First-principles data

With r²SCAN, we obtain for CdCaAsH (P6₃mc) (+1.5% [112̄0] uniaxial strain) a static dielectric constant of 16.2.
Calculations on AlScCO (R3̄m) with rSCAN yield a theoretical band gap of 0.61 eV.
Calculations on SrRa₃O₄ (Cmmm) with DFT-LDA yield a volume of 20.7 Å³ per atom.
Calculations on Cu₂TiSi (F4̄3m) with GGA-PBEsol (remark: without LO-TO splitting) yield a highest zone-center phonon frequency of 318 cm⁻¹.
Calculations on InAlN2 (R-3m) (at 3 GPa) with HSE yield a theoretical band gap of 3.24 eV. In the lab, Al0.5In0.5N (alloy, wurtzite, P63mc) shows an optical gap of 2.56 eV (film, sputtered on sapphire, degenerate n-type 10^20-10^21 cm-3, Burstein-Moss shifted).
With EV93, we obtain for CaClI (C2/m) a mean electronic relative permittivity of 3.000 and a long-wavelength refractive index (mean over directions) of 1.732.
With SevenNet-l3i5+D3(BJ) (machine-learned potential), we obtain for PtHf₂Se₃STe₂ (Cm) ((001) biaxial strain, ε = +1%) an energy relative to the unstrained cell of 1.300 meV/atom and a mean in-plane stress, positive in tension of 0.843 GPa.
With HSE, we obtain for Au₄Cs₆BrCl (I4/mmm) a volume of 41.0 Å³ per atom.
With AM05+SOC, we obtain for In₃V₄ (P6/mmm) (remark: not the ground state; doubtful) a density of states within about 0.2 eV of the Fermi level of 1.123 states/eV per atom.
Calculations on brownmillerite In₂Sr₂O₅ (uniaxially strained by +1.6% along [100], zero transverse strain) with r2SCAN+D3(BJ)+SOC yield an energy relative to the unstrained cell of 1.985 meV/atom and a uniaxial stress, positive in tension of 2.545 GPa.
Calculations on ordered Cs₀.₅Na₀.₅Cl (P4/nmm) with DFT-LDA yield a theoretical smallest direct gap of 4.922 eV.
Calculations on ZrOTe (P4/nmm) with SOGGA11-X yield a theoretical band gap of 2.99 eV.